sodium calcium copper oxide NaCaCu$_{2}$O$_{4}$ (Amm2) by r²SCAN, from the Fermi surface => direction-averaged plasma frequency 2.99 eV
scandium niobium nickel phosphide ScNbNi$_{2}$P$_{2}$ (P2$_{1}$/m) by r²SCAN, from the Fermi surface => direction-averaged plasma frequency 1.72 eV
Ir3Zn2Ge (P-3m1) by r²SCAN, from the Fermi surface => direction-averaged plasma frequency 5.61 eV
lanthanum tin germanide La$_{3}$Sn$_{2}$Ge$_{3}$ (Cmcm) by r²SCAN+rVV10, from the Fermi surface => direction-averaged plasma frequency 3.30 eV
Pt3AuB (P-62m) by r²SCAN, from the Fermi surface => direction-averaged plasma frequency 5.45 eV
Ti$_{2}$Au$_{3}$Cd$_{2}$ intermetallic (I4/mmm) by r²SCAN+rVV10, from the Fermi surface => direction-averaged plasma frequency 4.63 eV
calcium actinium telluride CaAc$_{2}$Te$_{7}$ (Cmmm) by r²SCAN+rVV10, from the Fermi surface => direction-averaged plasma frequency 5.18 eV
MoMnRh$_{2}$ intermetallic (P4/mmm) by r²SCAN, from the Fermi surface => direction-averaged plasma frequency 5.65 eV
Na$_{2}$CaPdBi$_{4}$ intermetallic (P4/nmm) by r²SCAN+rVV10, from the Fermi surface => direction-averaged plasma frequency 6.14 eV
zirconium telluride Zr$_{3}$Te$_{4}$ (P6$_{3}$/m) by r²SCAN+rVV10, from the Fermi surface => direction-averaged plasma frequency 1.70 eV
Li$_{4}$ZnAl$_{3}$ intermetallic (R3m) by r²SCAN, from the Fermi surface => direction-averaged plasma frequency 5.26 eV
sodium chloride Na$_{3}$Cl (P4/mmm) by r²SCAN+rVV10, from the Fermi surface => direction-averaged plasma frequency 3.97 eV
barium indium nitride Ba$_{3}$InN (C2/m) by r²SCAN, from the Fermi surface => direction-averaged plasma frequency 1.43 eV
CaBe2Ge2-type NdNi2As2 by r²SCAN, from the Fermi surface => direction-averaged plasma frequency 3.90 eV
Y$_{6}$C$_{3}$I$_{7}$ (Cm) by PBE, from the Fermi surface => direction-averaged plasma frequency 1.12 eV
tantalum manganese boride TaMn$_{2}$B$_{4}$ (Immm) by r²SCAN, from the Fermi surface => direction-averaged plasma frequency 3.99 eV
BaRh2 (Fd-3m) by r²SCAN, from the Fermi surface => direction-averaged plasma frequency 4.03 eV
hafnium iron antimonide Hf$_{6}$FeSb$_{2}$ (P-62m) by r²SCAN, from the Fermi surface => direction-averaged plasma frequency 2.86 eV
Ta2Ni3P3 (Amm2) by PBEsol, from the Fermi surface => direction-averaged plasma frequency 2.21 eV
scandium zirconium carbide Sc$_{3}$ZrC$_{3}$ (R3c) by r²SCAN+rVV10, from the Fermi surface => direction-averaged plasma frequency 2.33 eV
AgSeS (Pmn2$_{1}$) by r²SCAN, from the Fermi surface => direction-averaged plasma frequency 4.54 eV
SrCuPF (P4/nmm) by r²SCAN, from the Fermi surface => direction-averaged plasma frequency 3.56 eV
calcium lanthanum germanide Ca$_{2}$La$_{3}$Ge$_{3}$ (P6$_{3}$/mcm) by r²SCAN+rVV10, from the Fermi surface => direction-averaged plasma frequency 1.24 eV
SrYS2 (P4/nmm) by PBE, from the Fermi surface => direction-averaged plasma frequency 3.67 eV